Calculated properties

AlN (P6$_3$mc, hexagonal), wurtzite-type, compressed along [2$\bar{1}$$\bar{1}$0] with transverse and shear stresses relaxed to zero by RPBE (remark: past the first instability in r2SCAN) -> compressive load per unit instantaneous area at 14% axial shortening 64.8 GPa
monoclinic ZrO$_2$, yttrium–magnesium complex (Y$_{Zr}$–Mg$_{Zr}$), charge -1, atom: O with 1 O at 1.49 Å, 1 Mg at 2.07 Å, 1 Zr at 2.23 Å and 1 Y at 2.86 Å, 2.1 Å from the defect by PBEsol ΔSCF on r2SCAN geometries (remark: such values missed their lab check; less sure, as charge may have moved towards the hole) -> O 1s core-level shift relative to the same site in the perfect crystal 1.94 eV, O 1s core-level binding energy shift relative to the average over O sites in the perfect crystal 1.72 eV
α-cristobalite SiO$_2$(101) surface with 4.9 single silanol groups per nm², those unreacted O-H bonds that were held in place (3 per cell) around the step O-SiMe3* + MoO2Cl2 → O-MoO2Cl* + SiMe3Cl (earlier: SiMe3(NMe2) binds at O-H and loses NMe2 as HNMe2), A$_{cell}$ = 1.6 nm² by finite-field PBEsol (remark: not checked against measurements; each bond is taken as a local mode) -> sum of the infrared intensities of their stretching vibrations before the step, for light polarized along the surface normal 24 km/mol
reaction chd* → cyclo[CH$_2$CHCHCHCHCH]* + H* on Ir(111) precovered with 6.8 Cl per nm², 1.03 nm² cell, chd: 1,3-cyclohexadiene by rev-vdW-DF2 (remark: this method missed its lab check on clean surfaces' barriers; the barrier may be too high, as the path starts above the reactants' lowest state; the layer rearranges into a higher form than its reference, and a lower one may exist; any barrier to entering the layer is left out) -> transition-state energy relative to the gas-phase reactant -0.73 eV
reaction Rh(EtCp)(chd)* + H* → Rh(chd)* + EtCpH* on Rh(211), EtCpH: 1-ethylcyclopentadiene, chd: 1,3-cyclohexadiene by RPBE//rev-vdW-DF2 (remark: an adsorbate's ring lies on the surface, and has nearly left its metal; the path may rise further; only an estimate, as no saddle converged) -> ΔE‡ from the separately adsorbed reactants 2.81 eV
AlH(CH$_3$)$_2$Cl* → Al(CH$_3$)$_2$Cl* + H* on the Al-terminated NiAl(100) surface by harmonic transition-state theory on RPBE//rev-vdW-DF2 -> log10 of the site-normalized backward rate constant in s⁻¹ at unit coverages, 300 °C 5.7
OsAl (Pm-3m), free-standing 0.96 nm diameter [111] nanowire, 28 atoms per repeat, as Al14Os14 by PBEsol on rescaled r2SCAN geometries (remark: functionals differ widely on its moments) -> N(E$_F$) 0.992 states/(eV atom)
gaseous RuF(CO), name: carbonylfluororuthenium by G0W0@ωB97X-D3(BJ)//ωB97X-D3(BJ) (remark: not checked against measurements) -> binding energy of the occupied level numbered 1 from the HOMO, degenerate sets counted once 9.4 eV, binding energy of the occupied level numbered 2 from the HOMO, degenerate sets counted once 9.5 eV, binding energy of the occupied level numbered 3 from the HOMO, degenerate sets counted once 10.5 eV, binding energy of the occupied level numbered 4 from the HOMO, degenerate sets counted once 11.9 eV, binding energy of the occupied level numbered 5 from the HOMO, degenerate sets counted once 12.8 eV, binding energy of the occupied level numbered 6 from the HOMO, degenerate sets counted once 13.2 eV
4H-SiC (P6$_3$mc, hexagonal), vacancy–germanium complex (V$_{C}$–Ge$_{Si}$), 4H polytype, charge 0, on the C site with 4 Si at 1.89 Å and the Si site with 4 C at 1.89 to 1.90 Å, atom: Ge with 3 C at 1.96 to 2.10 Å, part of the defect by HSE06 ΔSCF on r2SCAN geometries (remark: such values missed their lab check) -> Ge 2p core-level binding energy shift relative to substitutional Ge on the Si site in charge state 0 -0.43 eV
CH$_2$CH$_2$I adsorbed on Mo(110) already carrying 10.7 O adatoms per square nanometre, lateral cell area: 1.12 nm² by rev-vdW-DF2 (remark: this method missed its lab check on clean surfaces; the layer rearranges into a higher form than its reference, and a lower one may exist; the layer has a lower arrangement that the search missed) -> E$_f$ [CH$_4$(g)/HI(g)/H$_2$(g) reference] 0.84 eV
Si(110), with one H on each top Si atom, etch step H2O2(g) → H2O (near the surface, with no covalent bond to it) + O (on the site's own Si and its neighbour Si), with the surface's Si-Si (the named bond) parted (the first reaction of H2O2 near the Si-Si chain bond of (*Si)(*SiH)2Si(OH)), 1.25 nm² cell by r2SCAN+rVV10 (remark: a structure isn't fully relaxed; its k-points omit Γ, so the gap may be too wide) -> computed gap between the highest occupied and lowest unoccupied levels of the thin slab at the TS, including surface states 0.94 eV
scandium-doped Hf$_{0.5}$Zr$_{0.5}$O$_2$, antipolar orthorhombic phase (Pbca), 12.5% of cation sites doped, 3.12% of oxygen sites vacant as compensation, in-plane cell vectors of the polar phase's (111) plane scaled by 0% biaxial strain, own orientation of lowest energy, one special quasi-random Hf$_{14}$Zr$_{14}$Sc$_4$O$_{62}$ cell by r2SCAN+rVV10 -> mean q$_B$(Sc) 2.12 e, mean q$_B$(Hf) 2.72 e, mean q$_B$(Zr) 2.68 e, mean q$_B$(O) -1.36 e
otherwise clean (110)-oriented AlAs surface, reaction PHC(CH3)3* → PH* + H* + CH2C(CH3)2(g) (β-hydride elimination; the group's β H atom goes to a surface As atom that is bonded to its site) at two bonded surface atoms (Al-PHC(CH3)3 and As-H), lateral cell area of 1.36 nm² by r2SCAN+rVV10 -> zero-point vibrational energy correction to the barrier height -0.17 eV, ZPE contribution to the reaction energy, taken to the separated products -0.24 eV
reaction TiCpCl3(g) + 1/2 H2(g) + 7/2 SiH4(g) → TiSi2(s) + 3/2 SiCl2(g) + 5 CH4(g) by ωB97M(2) with measured sublimation enthalpies and rev-vdW-DF2's formation energy of the solid (remark: the same calculation in ωB97M-V missed its lab check) -> change in enthalpy on reaction, ΔH, at 298 K -3.13 eV
a-As$_2$Se$_3$, reaction As-Se + HF → As-F + H-Se of one molecule with one As-Se bond, lowest of all such bonds tested by r2SCAN+rVV10 (remark: this method missed its lab check on reaction energies; a learned potential made the glass) -> energy of the product minus that of the free molecule plus the empty glass 0.01 eV
atomic I adsorbed on Co/Si-terminated CoSi(100) precovered with 3.4 CH2CHCH2 per nm², 1.17 nm² cell by rev-vdW-DF2 (remark: this method missed its lab check on clean surfaces) -> surface binding energy of the adsorbate, E$_b$ (negative if bound) -2.72 eV, change in adsorption energy relative to the clean surface (positive = weaker binding) -0.02 eV
gallium and yttrium co-doped zinc blende AlN, 16.7 at.% Ga and 16.7 at.% Y on the cation sublattice, unstressed, disorder represented by a single Al$_{32}$Ga$_8$Y$_8$N$_{48}$ quasirandom cell by HSE06 on r2SCAN+rVV10 geometries (remark: not checked against measurements) -> valence band top measured from that of the wurtzite phase, using anion alignment -0.11 eV, ΔCBM vs. wurtzite, anion alignment -0.22 eV
V_N near the Al$_2$O$_3$/Al$_{0.25}$Ga$_{0.75}$N(0001) interface, Ga-face Al$_{0.25}$Ga$_{0.75}$N(0001)/Al$_2$O$_3$, interface no. 1, 4.0 Å on the Al$_{0.25}$Ga$_{0.75}$N side by HSE06 (remark: one site in one model; shallow levels aren't counted) -> stable charge state at the VBM of Al$_{0.25}$Ga$_{0.75}$N 3 e, q (E$_F$ at Al$_{0.25}$Ga$_{0.75}$N CBM) -1 e
amorphous mixed oxide of indium, gallium and zinc in the atomic proportions 1:2:1, Zn atom (bonded to 5 O; to 4 O without the defect; 3.82 Å from the defect) at an O vacancy holding two H (charge 0; as two H on metals; the missing O was bonded to 2 In, 1 Ga and 1 Zn; nearest metals Zn at 2.1 Å, In at 2.2 Å, Ga at 2.3 Å, In at 2.4 Å and In at 3.3 Å) by HSE06 on r2SCAN geometries (remark: such values missed their lab check; a learned potential made the glass) -> ⁶⁷Zn C_Q -24.5 MHz
low-density a-InGaZnO$_4$ model with ρ = 4.75 g·cm⁻³, O atom (bonded to 2 In, 1 Ga and 1 Zn; 2.75 Å from the defect) at an O vacancy holding two H (charge 0; as two H on metals; the missing O was bonded to 1 In and 3 Zn; nearest metals Zn at 1.8 Å, In at 1.9 Å, Zn at 2.0 Å, Zn at 3.2 Å and Zn at 3.2 Å) by LAK on r2SCAN geometries (remark: such values missed their lab check; a learned potential made the glass; includes a lasting rearrangement of the glass) -> oxygen-17 quadrupolar coupling C_Q 3.17 MHz
Ti$_2$N (P4$_2$/mnm, tetragonal), potassium diffusing by the vacancy mechanism, Ti-site substitutional–vacancy pair, vacancy also on the Ti site by optB86b-vdW on r2SCAN geometries (remark: not checked against measurements; the host rearranges differently round the pair and the lone vacancy) -> impurity–vacancy binding energy (positive if attractive) 1.58 eV
thermal ALD cycle Co(CO)$_3$(NO) → purge → SiH$_3$N(CH$_3$)$_2$ → purge for CoSi$_2$ on the Co/Si-terminated (110) surface of CoSi$_2$, doses: 10 Pa for 2 s then 100 Pa for 10 s, with 5 s purges by a mean-field microkinetic model on optB88-vdW//rev-vdW-DF2 (worse than guessing on published processes) (remark: this model missed its lab check; the model has no sink for the precursor's carbon, so any that stays limits growth; saturation is unsure, as dense layers rebuild the surface; no growth of CoSi2, with solid Si3N4 favoured; that may be false, as this functional puts deposition too far uphill) -> net Co growth per cycle at 400 °C 0.00 atoms/nm², net Si growth per cycle at 400 °C 0.00 atoms/nm²
β-Si3N4(10-10) with 4.5 NH2 and 4.5 NH per nm², In atom (bonded to 3 C, and to N of the surface) of intact adsorbed InMe3, coverage 0.76 per nm² by r2SCAN+rVV10 -> d$_{min}$(In–C) 2.19 Å, d$_{max}$(In–C) 2.21 Å, length of the In-N bond to the substrate 2.35 Å, Δz above the uppermost heavy atom of the adsorbate-free surface 1.4 Å
cleavage of the In–O bond by HCl in water for the InCl$_2$(H$_2$O)-OIn(OH)$_2$(H$_2$O) cluster model of In$_2$O$_3$, 3 additional explicit water molecules, 1 M preassociated etchant, incoming ligand binds to the metal first by ωB97M-V/SMD//B3LYP-D4 (remark: this method missed its lab check; includes the metal's uptake of water; the metal may hold too few waters; forms with a further bridge, which can be much lower, were left out) -> E$_{el}$(reactant complex) − E$_{el}$(separated reactants) -162.4 kJ mol⁻¹, electronic energy change from the separated reactants to the first transition state (forming the In-Cl bond) -152.1 kJ mol⁻¹, electronic energy change from separated reactants to the intermediate in which the metal has gained a ligand other than water and the bond is still intact -172.5 kJ mol⁻¹, ΔE(TS2, In–O cleavage) relative to separated reactants -124.8 kJ mol⁻¹, electronic energy change from the isolated reactants to the product complex -145.1 kJ mol⁻¹
a shorted capacitor of tetragonal (P4mm) PbZr0.5Ti0.5O3 (001) between Cr(001) electrodes, 17 cation planes thick, ending in (Zr,Ti)O2, ordered alloy, bcc Cr strained to fit the film, abrupt single-domain model, at the interface that the polarization points away from by r2SCAN+rVV10 (remark: not checked against measurements) -> surface density of contacts between the film's Zr and the electrode's Cr 15.7 per nm², shortest distance from a film zirconium atom to an electrode chromium atom 3.07 Å, mean contact distance between the film's zirconium and the electrode's chromium atoms 3.14 Å
amorphous Ga-Zn oxide (Ga:Zn = 1:1), Ga atom (bonded to 4 O; 3.87 Å from the defect) at an O vacancy holding two H (charge 0; as two H on metals; the missing O was bonded to 2 Ga and 1 Zn; nearest metals Ga at 1.8 Å, Zn at 2.0 Å, Zn at 3.0 Å, Zn at 3.1 Å and Ga at 3.2 Å) by LAK on r2SCAN geometries (remark: such values missed their lab check; a learned potential made the glass; includes a lasting rearrangement of the glass) -> nuclear quadrupole coupling constant C_Q of ⁷¹Ga 12.9 MHz
isolated Ag adatom at the A-type step (square microfacet) of Re(0001) by RPBE (remark: the same calculation in r2SCAN+rVV10 missed its lab check on metal adatoms) -> adsorption energy at the step foot, relative to the free atom (negative = bound) -2.526 eV
amorphous HfO$_2$ surface with OH at an areal density of 6.7 nm⁻², N atom (bonded to 2 H and C, and to Hf of the surface) of intact adsorbed tBuNH2, adsorbed at an areal density of 0.84/nm² by r2SCAN+rVV10 (remark: one small patch, and a learned potential made the glass) -> bonded N–H distance 1.02 Å, bonded N–C distance 1.49 Å, length of the N-Hf bond to the substrate 2.44 Å, Δz above the uppermost heavy atom of the adsorbate-free surface -1.4 Å
uncovered (10$\bar{1}$0) surface of hexagonal wurtzite-type ZnO, ordered monolayer of the phosphonic acid C2H7O3P (R-PO(OH)2 → RPO3H* + H*, R = ethyl, H* on a surface anion), 2.39 molecules/nm², 2 per cell by BEEF-vdW on rev-vdW-DF2 geometries (remark: not checked against measurements; protons moved, so the layer isn't quite the equation's product) -> energy of reaction per attached molecule starting from the unfunctionalised substrate and the gas (negative if downhill) -3.09 eV
initially bare Al(100), then modified (added F: 0.8 per nm²), recoil ejection of AlF from the surface, kick along the outward normal to the group AlF as a whole with ligands that it shared with its neighbours, which has 8 Al-Al and 1 F-Al bonds to the surface and whose Al lies 1.16 Å below the highest atom, 1.27 nm² cell at 0 K, one trajectory after a recoil of 3.124 eV by r2SCAN molecular dynamics -> mag. moment on the AlF (atomic spheres, 15.23 fs) 0.00 μ_B, mag. moment on the AlF (atomic spheres, 30.71 fs) 0.00 μ_B, mag. moment on the AlF (atomic spheres, 48.32 fs) 0.00 μ_B, mag. moment on the AlF (atomic spheres, 68.95 fs) 0.00 μ_B, mag. moment on the AlF (atomic spheres, 90.76 fs) 0.00 μ_B, mag. moment on the AlF (atomic spheres, 121.82 fs) 0.00 μ_B
gas-phase reaction Hf(MeCp)2(CH3)2 + cyclo[NHSiH2NHSiH2] → Hf(NHSiH2NHSiH2CH3)(MeCp)2(CH3), second reactant: a molecular model of a silazane ring of two Si; surface modeled: silicon nitride by ωB97M-V//ωB97X-D3(BJ) (remark: not checked against measurements; a structure keeps a stray imaginary mode) -> ΔH‡ (298 K, singlet path, vs. separated reactants) 45.9 kJ mol⁻¹
amorphous mixed oxide of indium, gallium and zinc in the atomic proportions 2:3:1, In atom (with a share of the trapped electrons; neighbours O at 2.14, 2.17 and 2.30 Å; nearest metal Zn at 2.74 Å; 1.99 Å from the defect) at an O vacancy with one H 3.0 Å away (charge -1; as H on metal; the missing O was bonded to 2 Ga and 1 Zn; the metals nearest to the vacant site are Zn at 1.8 Å, In at 2.0 Å, In at 2.5 Å, Ga at 3.3 Å and Ga at 3.5 Å) by LAK on r2SCAN geometries (remark: such values missed their lab check, which had only other elements; a learned potential made the glass; metals trap two of the electrons, and in HSE06 such forms are almost never as stable as charge +1; includes a lasting rearrangement of the glass) -> C_Q (e²qQ/h) of ¹¹⁵In -376 MHz, η$_Q$ 0.80